At the DFT (r2SCAN) level, TiAg2CaS4 in I-42m shows a high-frequency dielectric constant of 6.45, a lattice contribution to the static dielectric constant of 3.83, a refraction index of 2.54, a birefringence of 0.115, an optical reflectivity at photon energies below E_g of 0.189 and an electronic dipole polarizability of 29.9 Å³ per formula unit.
At the r²SCAN+rVV10 level, ScYBa2S5 in Cmc21 (at 300 K) shows a median phonon mean free path for heat conduction of 30 nm, a median group velocity of heat-carrying phonons of 2.3 km/s and a median relaxation time of heat-carrying phonons of 13 ps.